First-principles data

formula  case  functional  remark  ionization energy at the positive polar face [eV]  ionization potential of the negatively polarized surface [eV]  χ (P⁺ surface) [eV]  electron affinity E_vac − EC on the side with negative bound polarization charge [eV]  computed energy gap (counting any surface states) [eV]
isolated slab with 6 metal-atom layers built from bulk ferroelectric Pca21 Hf₀.₅Zr₀.₅O₂ in the (011) orientation  polar axis c, Hf and Zr in alternate planes, with 3 H2O taken up on each face and 1 × (H⁺ taken off on the positive face and H⁺ added on the negative face) per 37 Å² cell  r²SCAN+rVV10  not checked against measurements; some molecules are loosely bound and turn easily; sensitive to the arrangement of H; the k-mesh can miss a band edge  6.50  6.80  1.76  2.05  4.74